First-principles data

## tetragonal TiCuAl4 (space group I4/mmm), substitutional Ge on the Al site (GeAl), 6.25% Ge
LDA results
remark: doubtful
mean density of states in a window of roughly ±0.4 eV centred on EF: 0.667 states/eV per atom

## tetragonal Ni3Cu2(110) slab (space group I4/mmm), 7.0 Å film
PBEsol results
mean density of states in a window of roughly ±0.2 eV centred on EF: 1.406 states/eV per atom
spin polarisation in the vicinity of the Fermi level: -64.23 %
maximum atom-resolved spin moment: 0.640 μB